First-principles data

- MgZnO2 (Pmc21) with Sb on 12.5% of the Mg sites (2.6×10²¹ cm⁻³), ordered alloy, periodic array of neutral dopants, at the undoped r2SCAN lattice, site symmetry m, no spin-orbit coupling: HSE06 on r2SCAN geometries (remark: not checked against measurements; the host is distorted throughout the cell; another form is close in energy, and other methods may prefer it) calculated mean energy of the minority-spin Sb s level in the gap (above the valence band edge) 1.10 eV, calculated bottom of the minority-spin Sb s level in the gap (above the valence band edge) 1.04 eV, calculated top of the minority-spin Sb s level in the gap (above the valence band edge) 1.15 eV, filling of the minority-spin Sb s level in the gap 100 %, share on Sb of the minority-spin Sb s level in the gap 29 %